Within RPBE, the (010) surface of monoclinic HfO2 (space group P21/c) (5.2 Å film) (remark: doubtful: it includes the strain energy of another functional's geometry) is found to have a γ_surf of 2.34 J/m^2. Within DFT (LDA), the (110) surface of zinc-blende ZnS (space group F-43m) (5.7 Å film) (remark: doubtful: it includes the strain energy of another functional's geometry) is found to have a γ_surf of 0.80 J/m^2. Within DFT-PBE, the (001) NbO2 surface (space group C2/m) (18.9 Å film) (remark: doubtful: it includes the strain energy of another functional's geometry) is found to have a γ_surf of 0.90 J/m^2. the (100) Bi2Ga3P surface (space group Imm2) (8.5 Å film) was studied in DFT-PBEsol, where its γ_surf equals 0.44 J/m^2.